First-principles data

formula; space group; method; result
V8Mo3; C2/m; DFT (r2SCAN); "interband ε2 at 0.5 eV 121; interband ε2 at 0.75 eV 55; interband ε2 at 1 eV 31; interband ε2 at 1.25 eV 27; interband ε2 at 1.5 eV 29; interband ε2 at 2 eV 27"
YAu2Al2; P4/nmm; DFT (r2SCAN); "interband ε2 at 3 eV 9.3; interband ε2 at 5 eV 7.2"
Y2CS; P63/mmc; DFT (r2SCAN); "modulus of the sulfur nuclear quadrupole coupling e²Qq/h 2.61 MHz; position of the highest-frequency peak in the sulfur NQR spectrum 1.31 MHz"
Sc2Ti4Si3N3; C2/c; DFT (r2SCAN); "volume-normalized absorption cross section of a small nanosphere in water (400–700 nm) 17 μm²/μm³; volume-normalized absorption cross section of a small nanosphere in water (700–1350 nm) 5.6 μm²/μm³"
TlNF; P21/c; r2SCAN+rVV10; "hole effective mass along b 1.9 m_0; hole effective mass along [001] 2.3 m_0; hole effective mass perpendicular to the bc plane 12 m_0"
Rh2Ir; Immm; DFT (r2SCAN); "unscreened Drude plasma energy 8.51 eV; lowest principal unscreened plasma frequency 8.14 eV; lowest plasmon frequency 9.01 eV; localized surface plasmon resonance quality factor −ε1/ε2 at 633 nm 0.92; solar absorptance at zero transmittance 18 %; daylight transmission at 10 nm thickness 9 %"
CrSn2; Fddd; DFT (r2SCAN); "maximum spin moment within an atomic sphere 3.29 μB; stabilization energy of the best altermagnetic state over the best competing magnetic state -17 meV per magnetic atom"
Mg2Ru2Si; P4/mbm; DFT (r2SCAN); "Ru 4d electron count per atom (filled states) 7.8; Ru 4d-band center vs. EF (occupied states) -2.25 eV; Si 3p electron count per atom (filled states) 3.0; Si 3p-band center vs. EF (occupied states) -3.63 eV"
NiInHfSe3; Cmcm; DFT (r2SCAN); magnitude of the Ni spin magnetic moment with spin-orbit coupling 0.61 μB
Rb2HfTeO6; Fm-3m; DFT (r2SCAN); "avg. Bader vol. (Rb) 18.9 Å³; avg. Bader vol. (Hf) 10.2 Å³; avg. Bader vol. (Te) 8.5 Å³; avg. Bader vol. (O) 12.8 Å³"
BaHgSiS4; Ama2; r2SCAN+rVV10; effective mass of electrons 1.90 m_0
C8H5N4NaO4; P-1; r2SCAN+rVV10; E_f -0.41 eV/atom